First-principles data

compound; space group; system; method; result; measured
La2Ru2Rh; Cmce; -; r2SCAN+rVV10; mean atomic volume 22 Å^3/atom; -
1-micron-thick GaAs with 2E15/cm³ doping; -; -; PBE phonon scattering with HSE06-matched bands in an energy-diffusion equation; electron drift velocity at the breakdown field 0.512 10⁷ cm/s; -
Y2O2Te; I4/mmm; -; HSE; mean atomic volume 19 Å^3/atom; -
KGeI3; R-3; -; optB86b-vdW; calculated density 3.94 g/cc; -
CuGa; P6/mmm; -; r²SCAN; E_f -0.1 eV/atom; -
Cs2Sn2S3; I2_13; P-for-S substitution; the study of a defect (r2SCAN+rVV10, against HSE06's band edges, with one trapped carrier's self-interaction removed); E_form (mid-gap Fermi level, growth conditions favoring the defect) 1.12 eV; -
CdSb2O6; P-31m; -; optB86b-vdW; E_f -1.5 eV/atom; -
CdCl2; P-31m; -; r2SCAN+D4; E_f -1.4 eV/atom; CdCl2 (C19, R-3m): formation enthalpy -391.5 kJ/mol (298.15 K)
LaNBr; C2/m; -; r2SCAN+D4; mean atomic volume 24 Å^3/atom; -
C15b LaMgNi4; -; -; r2SCAN+rVV10; magnetic moment per atom 0.1 μ_B/atom; -
Cs2AgInCl6 double perovskite; -; -; r2SCAN+rVV10; "calculated density 4.11 g/cc; energy relative to the most stable decomposition products -20 meV per atom; cohesive energy 3.28 eV/atom"; -
fergusonite YNbO4; -; -; r²SCAN; magnetic moment per atom 0.0 μ_B/atom; -